At the PBE level, InPtCe in P-62m shows a net magnetic moment of 0.00 μB/atom. At the PBE level, Ba3Cs2I8 in R-3m shows a net magnetic moment of 0.00 μB/atom. According to r2SCAN+U+rVV10, FeSr2O4 in P4/nmm (remark: the magnetic order is undecided) has a net magnetic moment of 0.00 μB/atom. According to r2SCAN+rVV10, Cs6Te2BrCl in P4mm has a net magnetic moment of 0.00 μB/atom. According to r2SCAN+rVV10, double perovskite GaNaK2F6 has a net magnetic moment of 0.00 μB/atom. At the PBE level, Cr2Ba2CsF11 in I4/mmm shows a net magnetic moment of 0.00 μB/atom. According to r2SCAN+D4, ZrGeTe4 in Cmc21 has a net magnetic moment of 0.00 μB/atom. According to r2SCAN, Sr2BN2I in P21/m has a net magnetic moment of 0.00 μB/atom. According to PBE, CaBe2Ge2-type Ni2NdAs2 (remark: 4f moments left out) has a net magnetic moment of 0.00 μB/atom. At the PBE level, CuKTe in P63/mmc shows a net magnetic moment of 0.00 μB/atom. At the r2SCAN level, RbBrCl2 in Pa-3 shows a net magnetic moment of 0.00 μB/atom. At the PBE level, titanium monosilicide (TiSi) in Pm-3m shows a net magnetic moment of 0.00 μB/atom. According to r2SCAN, VTiO4 in Pmn21 (remark: the magnetic order is undecided) has a net magnetic moment of 0.17 μB/atom. At the r2SCAN+rVV10 level, TlSbO2 in C2/c shows a net magnetic moment of 0.00 μB/atom. According to r2SCAN+rVV10, TlRbS2 in I-4m2 has a net magnetic moment of 0.00 μB/atom. According to r2SCAN, Rh5Co2Nb in P4/mmm has a net magnetic moment of 0.00 μB/atom. According to r2SCAN, SnOs2Ta7 in R-3m has a net magnetic moment of 0.00 μB/atom. According to r2SCAN+D4, P2H3Br3 in P-1 has a net magnetic moment of 0.00 μB/atom. According to r2SCAN+U, FeO in P-1 (remark: the magnetic order is undecided) has a net magnetic moment of 0.12 μB/atom. At the r2SCAN+rVV10 level, Mg(OH)2·H2O in C2 shows a net magnetic moment of 0.00 μB/atom. According to r2SCAN, PbRhLi2 in F-43m has a net magnetic moment of 0.00 μB/atom. According to r2SCAN, IrUSi in Cmcm has a net magnetic moment of 0.00 μB/atom. At the r2SCAN+U+rVV10 level, VCl4 in P2/m (remark: the magnetic order is undecided) shows a net magnetic moment of 0.20 μB/atom. According to PBEsol, TaK3Se6 in P1 has a net magnetic moment of 0.00 μB/atom.